| compound | space group | method | specific isochoric heat capacity cv at T = 298 K [kJ/(kg K)] |
|---|---|---|---|
| tetragonal Sr2Cu2CoO2Se2 | I4/mmm, No. 139 | r²SCAN | 0.376 |
| tetragonal Li10Zn4O9 | P4_2/nmc, No. 137 | r²SCAN | 0.886 |
| rhombohedral NH4MnAs3S6 | R3, No. 146 | r²SCAN | 0.560 |
| monoclinic lead titanate | P2/c, No. 13 | r²SCAN | 0.327 |
| Be3Al2Si6O18 beryl | - | r²SCAN | 0.792 |
| wurtsalt ZnZrN2 | - | r²SCAN | 0.421 |
| orthorhombic KLi2As | Pmmn, No. 59 | r²SCAN | 0.694 |
| trigonal Ba2CaSe3 | P-3m1, No. 164 | r2SCAN+rVV10 | 0.264 |
| monoclinic BaCuMgF7 | P2_1/c, No. 14 | r²SCAN | 0.585 |
| trigonal RbAu3Se2 | P-3m1, No. 164 | r2SCAN+rVV10 | 0.174 |
| monoclinic Nd4S3Br6 | C2/c, No. 15 | r2SCAN+rVV10 | 0.269 |
| TlIn3S5 | C2/m | r²SCAN | 0.295 |